1. Ge2HfTi [P21/m], (010) slab, 11.4 Å film: LDA (VWN) N(E_F) 0.544 states/eV per atom
2. Si2GeN4 [P21/m], (010) surface, 7.5 Å film: MS2 conduction band minimum below the vacuum level 4.8 eV
3. CdIn4O8Zn [F-43m]: PBEsol (remark: doubtful) average electronic part of the relative permittivity 4.928, isotropically averaged refractive index n(λ → ∞) 2.220
4. HfSe4Zr [C2/m], isolated sheet, 2 layers: PBE0@PBE (remark: doubtful: the step to a band edge, which was taken from another method's bands, may not hold here) calculated minimum direct energy gap 1.781 eV
5. Al10MoW [P312], indium on the aluminum site (In_Al) (site 4 of 5), 1 in 40: PBEsol density of electronic states g(E) within roughly 0.4 eV on either side of the Fermi level 0.200 states/eV per atom
6. Al2AsInP2 [P3m1], tin on the indium site (Sn_In), 1 in 4: LDA (remark: doubtful) net μ_spin per cell 0.417 μB, max. atomic spin moment m_s 0.050 μB
7. ZnO [F-43m], (110) surface, 4.9 Å film: PBE calculated band gap E_g 1.5 eV; vs measured: bulk ZnO (zinc blende, F-43m): band gap = 3.27 eV
8. Al3Ga2InP6 [Cm], neutral aluminum vacancy (V_Al) (site 3 of 3), 36-atom cell: PBE+D3 calculated maximum bandgap in the neighbourhood of the Fermi energy 0.507 eV, calculated HOMO-LUMO gap 0.000 eV
9. Fe4Ni [I4/m], (110) surface, 4.4 Å film: r²SCAN density of electronic states g(E) within roughly 0.2 eV on either side of the Fermi level 1.027 states/eV per atom, electron spin polarization in an energy window around E_F -64.04 %, max. atomic spin moment m_s 3.109 μB
10. NbS2Se2W [P3m1], neutral tungsten vacancy (V_W), 24-atom cell: GFN1-xTB (tight binding) density of electronic states g(E) within roughly 0.4 eV on either side of the Fermi level 0.802 states/eV per atom
11. CNb3P2 [R32], neutral oxygen interstitial (O_i), 24-atom cell, from the pure elements: PBEsol energy of formation -2.7 eV
12. HfNi, (010)-oriented film, about 15 Å thick, with Zr for the outermost Hf: PW91 density of electronic states g(E) within roughly 0.2 eV on either side of the Fermi level 0.735 states/eV per atom